Calculated properties

compound; case; method; remark; result
an N vacancy near the interface of Si3N4 on Si(111); 5.4 Å into the amorphous Si3N4 from interface 1, at a site bonded to 3 Si; r2SCAN; "one site in one model; one charge is only metastable; the same calculation in HSE06 missed its lab check"; energy of the +1/0 charge transition level above the valence-band maximum of silicon 1.01 eV
V_O in a-In-Ga-Zn-O (In:Ga:Zn = 4:2:3); mean over sites; HISS + transition-state theory with r²SCAN prefactors; "a learned potential made the glass; not checked against measurements"; log10 rate constant (s⁻¹) at 100 °C for the lowest-barrier vacancy migration step, q = +2 5.1
bare Ta(110); "surface Ta atom (bonded to 10 Ta, and to S of the adsorbate; level with the adsorbate-free surface's top heavy atom; one of 3 alike) beside reacted H2S (split into S (on Ta) and 2 × H (on Ta)), coverage 0.81 per nm²"; PBEsol ΔSCF on r²SCAN+rVV10 geometries; other products may be lower; "Ta 4f7/2 core-level binding energy (CLBE, Fermi-level reference, aligned to one measured peak) 21.93 eV; Ta 4f7/2 CLS relative to the substrate component 0.36 eV"
Si–C scission (cluster: Si(OH)3-CH3, model for: low-k OSG, etchant: aq. OH⁻); no further explicit waters, etchant at 1 mol/L, associative path; r²SCAN-D4/SMD//B3LYP-D4; "this method missed its lab check; with so few waters the separated reactants lie too high, so the etchant seems too reactive"; "ΔG of the reactant complex vs. separated reactants (25 °C) -49.4 kJ/mol; Gibbs energy of activation Δ‡G for TS1 measured from the isolated reactants (formation of the Si-O bond, 25 °C) 10.8 kJ/mol; G(adduct intermediate) − G(separated reactants) at 25 °C -12.7 kJ/mol; ΔG‡(TS2) with respect to the separated reactants for Si–C scission with H transfer at 25 °C 62.3 kJ/mol; product-complex free energy at 25 °C, referenced to the free reactants -133.0 kJ/mol"
near-interface trivalent silicon (two Si back bonds, one O back bond), HfSiO4 on Si(001); 0.7 Å into the Si from interface 1, the upper (001) face of Si against HfSiO4, total charge 0, reaction: Si• + HF → Si-F + H; r²SCAN + transition-state theory with a kT/h prefactor; "one path at one site in one model; the released atom ends up bonded, not free; not checked against measurements"; "log₁₀ of the forward reaction rate (s⁻¹) including zero-point energy at 125 °C 2.3; log₁₀ of the forward reaction rate (s⁻¹) including zero-point energy at 400 °C 6.9; log10 of the ZPE-corrected reverse rate constant in s⁻¹ at 125 °C -10.0; log10 of the ZPE-corrected reverse rate constant in s⁻¹ at 400 °C -0.4"
the third transition state in the aqueous cleavage of the Ge-O bond of Ge(OH)3-OSiH3 (a cluster model of SiGe's oxide) by HF; "no further explicit waters, etchant at 1 mol/L, associative path; at this point: Ge-O breaks"; B3LYP-D4/C-PCM; -; "Ge-O bond distance (bond to the leaving group) 2.783 Å; magnitude of the imaginary vibrational frequency 68 cm-1"
silicon dangling bond with three carbon back bonds near the interface between SiO2 and the polar surfaces of 4H-SiC; 0.8 Å into the 4H-SiC from interface 1, the Si face, (0001), of 4H-SiC against SiO2, total charge 0, reaction: Si-H + H′2 → Si-H′ + HH′; r²SCAN+rVV10; "one path at one site in one model; an end point may not be fully relaxed; the products have a lower arrangement; the same calculation in HSE06 missed its lab check"; reverse activation energy 2.62 eV
gaseous TaF; name: tantalum monofluoride; binary-encounter-Bethe (BEB) theory on G0W0 levels//ωB97X-D3(BJ); not checked against measurements; "total electron ionization (EI) cross-section maximum 7.68 Å²; electron energy at the peak of the ionisation cross section 60 eV"
bare (111) surface of cubic bixbyite Y2O3; "etch step *OH + *OH → *O + H2O(g) (H2O forming from OH and a neighbouring OH; once the site has reacted with 2 HBr), 1.94 nm² cell"; RPBE//r²SCAN+rVV10; "not checked against measurements; other bonds change too; the initial surface may have a lower form"; reaction energy (to the separated products, at the best site found) 2.41 eV
dried amorphous SiO2 surface exposing strained silicon atoms and bearing 1.4 free OH groups per square nanometer; band of the bend of OH bonded to Si (one mode per cell) at the reacting site before the step O-H* + SiMe3(NMe2) → O-SiMe3* + HNMe2, 1.5 nm² cell; r²SCAN+rVV10; "not checked against measurements; one small patch, and a learned potential made the glass"; IR intensity per cell with the field normal to the surface 54 km/mol
(0001)-oriented wurtzite Al0.67Sc0.33N between short-circuited titanium-terminated TiN(111) electrodes; 8 cation planes thick, ordered alloy with zigzag chains of the rarer cation, rock-salt TiN strained to fit the film, abrupt single-domain model, with Ru in place of the metal of the electrode's first plane at its top interface, polarized toward the top interface; RPBE on r²SCAN+rVV10 geometries; "not checked against measurements; the electrode is strained by up to 5.6%"; out-of-plane electric field in the film (negative when opposite to the polarization) 5.8 MV/cm
a-In-Ga-O (cation ratio In:Ga = 1:1); mean spectrum of 8 random O atoms, defect-free, quenched sample 7, 1 eV broadening, energy scale calibrated to ZnO's measured peak; LAK with a full core hole on r²SCAN geometries; "such values missed their lab check; a learned potential made the glass"; "onset energy of the oxygen K-edge NEXAFS spectrum at the 0.25 Mb level 532.03 eV; intensity-weighted mean energy of the O K-edge absorption (528–548 eV) 538.57 eV; O K-edge XAS peak position (1st of 2 peaks) 533.7 eV; position of the 2nd of 2 oxygen K-edge absorption peaks 538.5 eV"
splitting of surface-bound WOF into adsorbed WF and one oxygen adatom on the silicon-terminated (112) face of tetragonal WSi2 precovered with 9.6 fluorine atoms per square nanometer; 1.24 nm² cell; optB88-vdW//rev-vdW-DF2; "the same calculation in rev-vdW-DF2 missed its lab check on clean surfaces' barriers; the surface itself rearranges; the layer rearranges into a higher form than its reference, and a lower one may exist; the barrier may be too high, as the path starts above the reactants' lowest state; may include a further rebuilding of the surface"; E_a from the adsorbed reactant 1.65 eV
reaction Ni(CH2CHCH2)2(g) + 3 [Al(CH3)2Cl]2(g) → NiAl(s) + 2 Al(CH2CHCH2)(CH3)2(g) + 3 Al(CH3)Cl2(g) + 5 CH3(g); -; CCSD(T) with measured sublimation enthalpies and rev-vdW-DF2's formation energy of the solid; -; 298 K reaction enthalpy 11.14 eV
amorphous In-Ga-Zn oxide (In:Ga:Zn = 1:3:2); "O atom (bonded to 1 In, 2 Ga and 1 Zn; 3.71 Å from the defect) at interstitial H (charge +1; as a hydroxyl; nearest metals Ga at 2.4 Å, Ga at 2.5 Å, Ga at 2.5 Å, Zn at 2.6 Å and In at 3.1 Å)"; r2SCAN; "such values missed their lab check; a learned potential made the glass"; "¹⁷O C_Q -2.48 MHz; asymmetry parameter of the nuclear quadrupole interaction 0.15"
gaseous MoO; name: molybdenum monoxide; binary-encounter-Bethe (BEB) theory on Hartree-Fock orbitals with an ωB97M-V threshold; not checked against measurements; "total electron ionization cross section at 8 eV 0.0891 Å²; total electron ionization cross section at 10 eV 0.646 Å²; total electron ionization cross section at 12 eV 1.21 Å²"